At the rev-vdW-DF2//r²SCAN+rVV10 level, the reaction Ta(NMe2)5 → Ta(NMe2)4* + NMe2* (Ta(NMe2)5 = pentakis(dimethylamido)tantalum) at a full inhibitor layer of (dimethylamino)trimethylsilane (bound by SiMe3(NMe2) → SiC5H14N* + ½ H2; 2.0 per nm²), less one molecule per cell, on bare (110) face of tungsten (1.48 nm² cell) (remark: not checked against measurements; the top may be a constrained point on the way into the layer) shows a transition-state energy relative to the separated reactants of -0.09 eV and an ETS(inhibited) − ETS(uninhibited), each at its best site of 1.95 eV.
At the ωB97M-V//r²SCAN+rVV10 level, the reaction [C2H3O2]* + Ru(chd)(CO)3 → [C2H3O2]Ru(chd)(CO)2* + CO (Ru(chd)(CO)3 = tricarbonyl(1,3-cyclohexadiene)ruthenium) at a full inhibitor layer of acetic acid (bound by AcOH + NH2* → C2H3O2* + NH3; 4.3 per nm²), less one molecule per cell, on a-Si3N4 with 4.3 NH2/nm² and 4.3 NH/nm² (1.16 nm² cell) (remark: not checked against measurements; from a constrained structure, not a true saddle; its edge-sharing tetrahedra may be unusually reactive; one patch of a glass that a learned potential made; the slab has a lower form) shows a transition-state energy relative to the separated reactants of 1.09 eV and an ETS − EIS, with the adsorbed state as initial state (IS) of 1.98 eV.
According to rev-vdW-DF2//r²SCAN+rVV10, the reaction Ru(tmm)(CO)3 → Ru(tmm)(CO)3* (between the inhibitors; Ru(tmm)(CO)3 = tricarbonyl(trimethylenemethane)ruthenium) at a full inhibitor layer of (dimethylamino)trimethylsilane (bound by SiMe3(NMe2) → SiC5H14N* + ½ H2; 1.9 per nm²) on bare (0001) face of ruthenium (1.57 nm² cell) (remark: not checked against measurements; the inhibitors move aside, over an unknown barrier; the top may be a constrained point on the way into the layer) has a transition-state energy relative to the separated reactants of 1.13 eV and an ETS − EIS, with the adsorbed state as initial state (IS) of 1.08 eV.
At the rev-vdW-DF2 on r²SCAN+rVV10 geometries level, the reaction Si-O + HF → Si-F + H-O of one molecule with one Si-O bond in amorphous SiO2 of ordinary density, built by bond switching (at one 1.62 Å bond picked for a low transition state, with the attacked Si bonded to 4 O, and the leaving O to 2 Si at an angle of 122° to the bond) (remark: barely checked against measurements; the glass is a bond-switching model; probably about 0.2 eV too low, to judge by coupled cluster on molecules; the attacked bond doesn't fully break) shows a transition-state energy relative to the gas-phase molecule and pristine glass of 0.19 eV and an energy barrier relative to the most stable pre-reaction complex at the bond of 0.57 eV.
At the optB88-vdW//r²SCAN+rVV10 level, the reaction RuO4 → RuO3* + O* at a full inhibitor layer of benzotriazole (bound by benzotriazole → C6H4N3* + ½ H2; 4.7 per nm²), less one molecule per cell, on bare (111) face of copper (1.48 nm² cell) (remark: not checked against measurements; from a constrained structure, not a true saddle; its electronic state is in doubt; the inhibitors move aside, over an unknown barrier; the top may be a constrained point on the way into the layer) shows a transition-state energy relative to the separated reactants of -0.45 eV and an ETS(inhibited) − ETS(uninhibited), each at its best site of 1.44 eV.
According to rev-vdW-DF2//r²SCAN+rVV10, the reaction N-H* + MoCl5 → N-MoCl4* + HCl on TiN(111) with NH adsorbed at full coverage in the would-be N positions of the next layer (0.93 nm² cell) (remark: r2SCAN+rVV10 missed its lab check on barriers; a lower path may exist) has a transition-state energy relative to the separated reactants of -0.32 eV.
According to optB88-vdW//r²SCAN+rVV10, the reaction O-H* + MoO2Cl2 → O-MoO2Cl* + HCl at a full inhibitor layer of chlorotrimethylsilane (bound by SiMe3Cl + H* → SiC3H9* + HCl; 2.7 per nm²) on amorphous Al2O3 with 7.2 OH per nm² (1.11 nm² cell) (remark: not checked against measurements; one patch of a glass that a learned potential made; the slab has a lower form) has a transition-state energy relative to the separated reactants of 0.14 eV, an ETS − EIS, with the adsorbed state as initial state (IS) of 0.85 eV, an E(adsorbed products) − E(separated reactants) of -0.43 eV and an overall energy change of reaction from isolated reactants to isolated products of -0.21 eV.
At the HSE06-D3(BJ)//r²SCAN+rVV10 level, the reaction O-H* + HfCp2Me2 → O-Hf(C5H5)2Me* + CH4 (HfCp2Me2 = bis(cyclopentadienyl)dimethylhafnium) at a full inhibitor layer of trimethoxy(propyl)silane (bound by Si(nPr)(OMe)3 + H* → SiC5H13O2* + CH4O; 2.5 per nm²) on a-HfO2 (6.7 OH/nm²) (1.19 nm² cell) (remark: not checked against measurements; from a constrained structure, not a true saddle; one patch of a glass that a learned potential made) shows a transition-state energy relative to the separated reactants of 3.04 eV, an ETS − EIS, with the adsorbed state as initial state (IS) of 3.77 eV and an ETS(inhibited) − ETS(uninhibited), each at its best site of 3.52 eV.
According to rev-vdW-DF2 on r²SCAN+rVV10 geometries, the reaction B-C + H2 → B-H + H-C of one molecule with one B-C bond in Si28B24N54C8H10 model of amorphous SiBCN with 8 at.% hydrogen (at one 1.57 Å bond picked as typical, with the attacked B bonded to 2 N and 1 C, and the leaving C to 2 B and 2 Si at angles of 108°, 113° and 114° to the bond) (remark: barely checked against measurements; the glass is a bond-switching model; other bonds change too; this glass's gap and easiest reactions may be those of defects; probably about 0.2 eV too low, to judge by coupled cluster on molecules) has a transition-state energy relative to the gas-phase molecule and pristine glass of 1.97 eV and an energy barrier relative to the most stable pre-reaction complex at the bond of 1.56 eV.
According to optB88-vdW//r²SCAN+rVV10, the reaction Ru(tmm)(CO)3 → C7H5O3Ru* + H* (by C-H scission; Ru(tmm)(CO)3 = tricarbonyl(trimethylenemethane)ruthenium) at a full inhibitor layer of 3-hexyne (bound by hexyne → C6H9* + ½ H2; 3.3 per nm²), less one molecule per cell, on bare (110) face of molybdenum (1.54 nm² cell) (remark: not checked against measurements; an unconfirmed saddle) has a transition-state energy relative to the separated reactants of -0.08 eV, an ETS − EIS, with the adsorbed state as initial state (IS) of 1.15 eV and an ETS(inhibited) − ETS(uninhibited), each at its best site of 4.20 eV.